Calculated properties

We ran DFT-HSE06 on TlInSeI6 (I-4) and found that its calculated minimum direct band gap is 1.871 eV.
We ran DSH on TaNb2S6H3 (Cm) (at the lattice parameters of TaNb2Se6H3) and found that its calculated minimum direct band gap is 2.663 eV.
We ran DFT-HSE06 on KGeP (P3m1) and found that its calculated minimum direct band gap is 1.439 eV.
When In3P2As (P3m1) is calculated with B3PW91, the calculated minimum direct band gap is 1.184 eV.
We ran HSEsol on K2NaBi (F-43m) (on the lattice of K2NaSb) and found that its calculated minimum direct band gap is 0.663 eV.
We ran DFT-r2SCAN on MgB2SiO6 (R-3) and found that its calculated minimum direct band gap is 6.947 eV.
When NaBeAs (P-6m2) is calculated with DFT-HSE06, the calculated minimum direct band gap is 2.012 eV.
When MgCu2SiTe3Se (Cm) is calculated with HISS+SOC, the calculated minimum direct band gap is 1.935 eV, the hole eff. mass (directional harmonic avg.) is 0.298 mₑ, the shear modulus (VRH average) is 23.99 GPa, the polycrystalline Young's modulus (Hill) is 62.65 GPa, the polycrystalline Poisson's ratio ν (Hill average) is 0.306 and the polycrystalline longitudinal sound velocity is 4.115 km/s.
When Mg2ZnC3N6 (C2/m) (at 8 GPa) is calculated with DFT-PBEsol, the calculated minimum direct band gap is 3.277 eV.
We ran CAM-B3LYP on La2AlInO6 (R-3) and found that its calculated minimum direct band gap is 9.286 eV.
When HgWO4 (I41/a) is calculated with ωB97X, the calculated minimum direct band gap is 8.651 eV.
When magnesium metavanadate (C2/m) is calculated with DFT-HSE06, the calculated minimum direct band gap is 4.294 eV.